α-nickel molybdate, substitutional W impurity at the Mo site (site 1 of 2), substitution level 1/4 / r2SCAN+rVV10 / net spin magnetization integrated over the cell 8 μB / maximum spin magnetic moment on a single atom 1.662 μB
Hf6InGaN (P3m1, #156) / HSE06 / mean density of states in a window of roughly ±0.4 eV centred on E_F 0.593 states/eV per atom
lithium cyanide (Pnma, #62) / PBEsol (remark: doubtful) / reciprocal of the direction-averaged inverse hole effective mass 6.204 m0
CrMnPd6 (P4/mmm), Mo substituting for Mn, 1 in 4 / PBEsol / mean density of states in a window of roughly ±0.4 eV centred on E_F 1.041 states/eV per atom / spin polarization around the Fermi energy 43.01 % / net spin magnetization integrated over the cell 23.26 μB / maximum spin magnetic moment on a single atom 3.917 μB